First-principles data

crystal & symmetry & case & experiment & method & remark & result \\
\hline
Li8SiGeO8 & Amm2 & +1.6% uniaxial strain along [010], other dimensions held & - & HSE06@PBE & - & calculated band gap 6.35 eV \\
Na$_2$AuScF$_6$ & Fm$\bar{3}$m & - & - & r²SCAN & - & calculated band gap 1.28 eV \\
TiWO5 & I4mm & at 12 GPa & - & PET-MAD-S 1.6+D3(BJ) (machine-learned potential) & - & volume 15.7 Å³/atom \\
Na$_6$LiCuS$_4$ & C2/m & - & - & PET-MAD-S 1.6 (machine-learned potential) & - & bulk modulus 30 GPa \\
NaReO$_4$ & I4$_1$/amd & - & - & LDA & - & hole mass (harmonic mean over directions) 2.781 m_e \\
KBiO$_2$ & R$\bar{3}$m & P = 5 GPa & - & PBE+D3 & doubtful & hole mass (harmonic mean over directions) 2.181 m_e \\
SrPbTi2O6 & I-42m & - & - & GGA-PBEsol & - & volume 11.9 Å³/atom \\
Sc$_2$GeSb$_2$Se$_7$ & P$\bar{3}$m1 & - & - & PET-OMat-S (machine-learned potential) & doubtful: it includes the strain energy of another functional's geometry & formation energy -0.81 eV/atom \\
K$_2$BaMgP$_2$O$_8$ & P$\bar{3}$m1 & - & - & GGA-PBEsol & - & hole mass (harmonic mean over directions) 2.412 m_e; shear modulus (Hill average) 49.22 GPa; Young's modulus (Hill average) 122.9 GPa; elastic constant C11 167.9 GPa; elastic constant C12 63.02 GPa \\
TiOF & R-3m & +1% biaxial strain in the (0001) plane & - & GGA-PBE & - & magnetic moment 0.33 μB/atom \\
ScSb & Fm$\bar{3}$m & lattice parameters set to ScBi values & - & GGA-PBE & - & density of states within about 0.2 eV of the Fermi level 0.185 states/eV per atom; mean Fermi velocity 6.043 10⁵ m/s; shear modulus (Hill average) 30.49 GPa; Young's modulus (Hill average) 75.71 GPa; elastic constant C11 108.1 GPa; elastic constant C12 19.18 GPa \\
hexagonal diamond Si & P6$_3$/mmc & biaxially strained by +1.2% in the (0001) plane & - & r²SCAN & - & energy relative to the unstrained cell 4.264 meV/atom; mean in-plane stress, positive in tension 2.767 GPa \\
InGa$_5$N$_6$ & P3m1 & - & - & r²SCAN & - & electron effective mass 0.16 m_e \\
LiNbP$_3$O$_{10}$H & C2 & lattice parameters set to LiVP$_3$O$_{10}$H values & - & GGA-PBEsol & - & mean distance to the nearest neighbour 1.527 Å; mean distance from the Nb site to its 6 nearest neighbours 2.059 Å \\
CoPtNi & P3m1 & - & - & GGA-PBEsol & - & magnetic moment 0.89 μB/atom \\
PbSnSSe & R3m & biaxially strained by -0.8% in the (0001) plane & - & LDA & - & volume 25.5 Å³/atom \\
Zr2Rh & I4/mcm & -2.25% biaxial strain in the (001) plane, other dimensions held & - & r²SCAN & - & mean distance to the nearest neighbour 2.759 Å; shortest distance from Rh to its first shell of neighbours 2.759 Å; longest distance from Rh to its first shell of neighbours 2.826 Å \\
PbSrRu$_2$O$_6$ & Amm2 & - & - & MACE-MPA-0 (machine-learned potential) & - & shear modulus (Hill average) 50.67 GPa; Young's modulus (Hill average) 133.7 GPa; Poisson's ratio (Hill average) 0.319; longitudinal speed of sound in a polycrystal 4.957 km/s; transverse speed of sound in a polycrystal 2.554 km/s; elastic Debye temperature 365.2 K \\
Sc2In2AlN5 & I4mm & - & - & PET-OMat-S (machine-learned potential) & - & volume 11.7 Å³/atom \\
Zr$_2$CN & P4/mmm & - & - & MACE-MPA-0 (machine-learned potential) & - & formation energy -1.38 eV/atom \\
NaPb & P4/mmm & - & - & r²SCAN & - & bulk modulus 28 GPa \\
cubic PbTiO3 & Pm-3m & - & C11 234 GPa (cubic paraelectric, 783 K), C44 62 GPa (cubic paraelectric, 783 K); PbTiO3 (P4mm): Young's modulus 81 GPa (298 K) & GGA-PBE & - & shear modulus (Hill average) 91.08 GPa; Young's modulus (Hill average) 232.2 GPa; elastic constant C11 283.7 GPa; elastic constant C12 116.2 GPa; elastic constant C44 96.34 GPa \\
CuPb2TeO6 & Fm-3m & - & - & GGA-PBE & doubtful: a missing or small moment may come from starting with too little spin, or none & density of states within about 0.2 eV of the Fermi level 0.337 states/eV per atom \\
Zn$_5$S$_4$Se & I$\bar{4}$m2 & - & - & r²SCAN & - & lattice constant a 3.851 Å; lattice constant c 27.18 Å; density 4.402 g/cm³; mean distance to the nearest neighbour 2.349 Å \\
1T-PtSe$_2$ & - & - & - & r2SCAN+rVV10 & doubtful: it relaxed to a cell whose proportions differ from the given one's by over 8% & formation energy -0.44 eV/atom \\
SrLaGaO$_4$ & I4mm & biaxially strained by -1.5% in the (110) plane & - & vdW-DF-cx & doubtful & hole mass (harmonic mean over directions) 2.148 m_e \\
AuAlTeSe & Pmm2 & P = 8 GPa & - & PBE+D3(BJ) & - & lattice constant a 3.973 Å; lattice constant b 3.983 Å; lattice constant c 5.198 Å; density 8.690 g/cm³; mean distance to the nearest neighbour 2.611 Å; shortest distance from Te to its first shell of neighbours 2.695 Å \\
Na$_4$MgTe$_2$Cl$_2$ & I4/mmm & -0.75% uniaxial deformation along [110] & - & GGA-PBE & - & energy relative to the unstrained cell 0.213 meV/atom; uniaxial stress, positive in tension -0.347 GPa \\
4H-ZnS & P63mc & -3% biaxial strain in the (0001) plane & - & revPBE+D3(BJ) & - & energy relative to the unstrained cell 18.91 meV/atom \\
HfWSi$_2$ & P4/mmm & - & - & PET-OMAD-S (machine-learned potential) & without LO-TO splitting & highest zone-center phonon 325 cm-1 \\
CaHoPd2 & Fm-3m & +1.5% biaxial strain in the (001) plane & - & GGA-PBEsol & not the ground state; doubtful & density of states at the Fermi level 2.424 states/eV per atom \\
TaNbO$_5$ & I4mm & - & - & MACE-MPA-0+D3(BJ) (machine-learned potential) & - & volume 19.2 Å³/atom \\